First-principles data

Formula, Space group, System, Theory, Remark, me* [m_0]
CClN, I4mm, 4.5 GPa, vdW-DF3-opt1, -, 1.07
C2H8MnN2O4Te2, P21/c, at 8 GPa, HLE16, -, 0.78
Nb4Ir4Ga2BiSb, I-4, +4.5% shear strain between [110] and [001], hybrid DFT (HSE06), doubtful, 0.28
RbK4CuAs2 (rubidium potassium copper arsenide), R-3m, -, DFT-PBEsol, -, 0.20
dolomite MgCaC2O6, R-3, -, MS1, -, 2.15
Rb2GeClBr5, I4mm, +2.4% biaxial strain in the (001) plane, DFT-PBEsol, -, 0.35
Mg2LaTaO6 (magnesium lanthanum tantalum oxide), R-3, "ε_[11-20] = +2%, uniaxial", AM05, doubtful, 1.08
TaCu3S3Te, R3m, +2% axial strain along [1-100] at fixed cross-section, SCAN+rVV10, -, 1.11
PbZn2O3 (lead zinc oxide), Immm, -, MGGAC, -, 0.80
Al4PAsSb2, Cm, -1.5% uniaxial strain along [001], DFT (r2SCAN), -, 0.35
C8H6N2O2Se4, P-1, 1.5 GPa, BEEF-vdW, doubtful, 0.48
dibarium diphosphate, C2/m, -, DFT (r2SCAN), -, 0.55
C24H20Si, P-421c, -1% biaxial strain in the (110) plane, r²SCAN+D3(BJ)-ATM, -, 1.84
NaP3O4Br2, Amm2, -, DFT (LDA), doubtful: it relaxed to a cell whose proportions differ from the given one's by over 8%, 0.36
C6H8N2O2S, P2_1/c, -, vdW-DF-C09, doubtful, 1.98
CaPb2O5 (calcium lead oxide), C2/c, -, PBEsol+D3, -, 0.19
PbMgS2 (lead magnesium sulfide), P3m1, -, DFT (r2SCAN), -, 0.52
diantimony trioxide, P-42_1c, -, DFT-PBEsol, -, 0.30
B3AlNP3, Amm2, -, GAM, -, 0.36
HfGeSi2O8, P3, -, TPSS, -, 0.68
ordered K0.5Rb0.5CdRhCl6, C2, -, DFT (r2SCAN), doubtful, 5.41
C26H16O2, P2_1/c, -, rVV10, doubtful: the cell isn't fully relaxed, 1.29
CdCu2SiSe2Te2, C2, -, DFT-PBEsol, -, 0.06
zirconium orthogermanate, P-4m2, -, SCAN, -, 0.29
BiCl5 (bismuth chloride), P6_3/mmc, -, r²SCAN+D3(BJ), -, 0.27
ordered Sn0.2Ge0.8Se0.8Te0.2, R3m, -, r²SCAN+rVV10, -, 0.36
PbCdF4 (lead cadmium fluoride), C2/m, constrained to the PbCuF4 lattice, DFT (r2SCAN), -, 0.54
C4H5N2O3P, P2_1/c, 4 GPa, HSE06+D3(BJ), -, 1.92
Pb3Mg2SSe4, R3m, -, DFT (r2SCAN), -, 0.77
ordered In0.6Ga0.4P0.4As0.6, Cm, -, DFT-PBEsol, doubtful: the gap is so narrow that the bands may be inverted, 0.02
ordered Cs0.5K0.5GeAs, P3m1, -, HSEsol, -, 0.14
Zn3TlInSe6 (zinc thallium indium selenide), R3, -, DFT-PBEsol, -, 0.05